First-principles data

V6MoFe (P4/mmm, #123), neutral vanadium vacancy (Vac_V) (site 1 of 3), relative to the pure elements, supercell of 32 atoms | HSE (remark: doubtful: it includes the strain energy of another functional's geometry) | energy of formation 2.10 eV
Ca3CoMnO6 (R-3c, #167), neutral antisite cobalt on the manganese sublattice (CoMn), relative to the pure elements, supercell of 44 atoms | r2SCAN+rVV10 (remark: doubtful: it includes the strain energy of another functional's geometry) | energy of formation 3.62 eV
CaYIr4 (F-43m, #216), neutral antisite iridium on the yttrium sublattice (IrY), relative to the pure elements, supercell of 24 atoms | HSE (remark: doubtful: it includes the strain energy of another functional's geometry) | energy of formation 4.54 eV
PtInF6 (P-1, #2), neutral hydrogen at an interstitial site (H_i), relative to the pure elements, supercell of 32 atoms | GGA-PBEsol | energy of formation -1.06 eV